First-principles data

Calculations on an aluminum-on-boron substitution in h-boron nitride with DD-RSH-CAM yield a distance from the Al atom to its nearest neighbour, N (charge +1) of 1.74 Å, a displacement of the Al atom from the lattice site (charge +1) of 1.02 Å, a distance from the Al atom to its nearest neighbour, N (charge 0) of 1.74 Å, a displacement of the Al atom from the lattice site (charge 0) of 0.89 Å, a distance from the Al atom to its nearest neighbour, N (charge -2) of 1.82 Å and a displacement of the Al atom from the lattice site (charge -2) of 0.90 Å.